Computed values

rev-vdW-DF2 run on H-passivated Si(111) surface with one H bonded to each top-layer Si, band of the wag of CH2 bonded to C and N (3 modes per cell) at the reacting site after the step Si-H* + Hf(NEtMe)4 → Si-Hf(NEtMe)3* + HNEtMe, 1.2 nm² supercell (remark: the product may have lower forms) finished: harmonic wavenumber (intensity-weighted mean) = 1325 cm-1